Calculated properties

When the coincidence interface of C54 TiSi2(001) with Ti-terminated TiN(111) (interface built from 7 and 19 surface cells respectively, rotated 4.2° relative to each other, TiN strain components -3.1% and -3.6%, shortest cell edge a and longest c) is calculated with PBEsol (remark: the same calculation in r2SCAN missed its lab check; an idealized interface; the partner is strained, as a thick film wouldn't be; the interface was relaxed in a higher electronic state; its electronic or magnetic state is unsure), the adhesion work is 4.16 J/m^2.
When the gas-phase reaction HfCp2I2 → HfCp2I + I is calculated with PBE0-D3(BJ), the initial-state Hf-I bond length for the ligand that is lost is 2.798 Å, the cumulative Wiberg-Mayer bond order of the leaving ligand to the remaining fragment is 0.92, the relaxed force constant (1/compliance constant) of the scissile bond is 117 N/m, the net Bader charge on the leaving group in the reactant is -0.59 e and the unrelaxed electronic dissociation energy is 379 kJ mol⁻¹.
When the Si-terminated ZrSi₂(021) surface with one Si atom at 5.3 Å depth replaced by C (axes c < a < b) is calculated with rev-vdW-DF2, the height of C relative to the top atomic plane of the clean surface is -5.30 Å, the distance of C from the ideal lattice position is 0.50 Å, the closest carbon–silicon contact distance is 2.04 Å, the closest carbon–zirconium contact distance is 2.48 Å, the QTAIM charge of C is -1.63 e and the maximum host-atom displacement Δr_max is 0.25 Å.
We ran PBEsol + Boltzmann transport with a constant mean free path on Hf₂Pd [I4/mmm, tetragonal] (at the r2SCAN equilibrium geometry) (remark: the same calculation in r2SCAN missed its lab check) and found that its Hall carrier density at 295 K from the absolute value of the average Hall coefficient is 4.80 ×10²² cm⁻³ and its ratio of Hall mobility to mean free path (in nm) at 295 K is 1.07 cm² V⁻¹ s⁻¹.
When Ba-doped tetragonal (P42/nmc) Hf₀.₅Zr₀.₅O₂ with Ba on 3.12% of cation sites and compensating vacancies on 1.56% of O sites (coherent with the (001) plane of the polar phase at +3% biaxial strain, in its own most stable orientation, one SQS supercell (Zr₁₆Hf₁₅BaO₆₃)) is calculated with PBEsol (remark: not checked against measurements; the tetragonal cell is distorted, and is tetragonal only on average), the shortest edge length of the pseudo-cubic unit cell is 5.058 Å, the intermediate pseudocubic lattice parameter is 5.188 Å and the length of the longest pseudocubic cell edge is 5.420 Å.
We ran transition-state theory on rev-vdW-DF2//r²SCAN+rVV10 on the reaction MoF6 → MoF5* + F* at a full inhibitor layer of (dimethylamino)trimethylsilane (bound by SiMe3(NMe2) + H* → SiC3H9* + C2H7N; 2.7 per nm²) on amorphous Al2O3 with 7.2 OH per nm² (1.11 nm² cell, gas at 10 Pa) (remark: not checked against measurements; one patch of a glass that a learned potential made; the slab has a lower form; with estimated vibrations) and found that its log10[k(400 °C)/s⁻¹] for the adsorbed precursor state reacting is -8.2.
When the reaction Y* + 3 F* + 2 HNMe2(g) → Y vacancy + YF(NMe2)2(g) + 2 HF(g) at a top Y atom (originally bonded to 8 F) on YF3(010) (1.66 nm² cell) is calculated with HSE06-D3(BJ)//r²SCAN+rVV10 (remark: r2SCAN+rVV10 missed its lab check on which materials etch), the energy of the overall reaction per atom removed is 8.69 eV.
When interstitial H near the a-SiO₂/a-InGaZnO₄ interface in structure model 2 (host a-SiO₂, depth from interface 2: 4.0 Å, bonded neighbors: 1 O at q = +1, 1 Si at q = -1) is calculated with HSE06 (remark: one site in one model; this method missed its lab check), the A_iso(1H) of the atom with the highest spin population, q = 0 is 1459.4 MHz.